Task: estimate the r2SCAN result for Be6B2S (Immm).
Answer: magnetic moment 0.00 μB per atom

Task: estimate the rev-vdW-DF2 result for Bi2PTeI (R3m).
Answer: formation energy -0.16 eV per atom

Q: What does r2SCAN+rVV10 give for Al2WSiON4 (P3m1)?
A: The volume is 9.8 Å³ per atom.

Task: estimate the r2SCAN+U result for Na6Cu3Ti2GeO12 (P-1).
Answer: volume 10.6 Å³ per atom

Task: estimate the r2SCAN result for Th11Fe12C18 (I-43m).
Answer: formation energy -0.25 eV per atom

Task: estimate the r2SCAN+rVV10 result for BiSb (R-3m).
Answer: shear modulus 20 GPa and Young's modulus 50 GPa

Q: What does r2SCAN, from the optical spectrum give for YAl2C2 (P-3m1)?
A: The plasma energy of the free electrons is 4.85 eV.

Q: What does r2SCAN give for strontium nickel hydride (SrNiH3) (P63/mmc)?
A: The density is 4.51 g/cm³, the energy above competing phases is 63 meV/atom, the cohesive energy is 3.11 eV/atom and the states at Fermi level is 0.27 per eV per atom.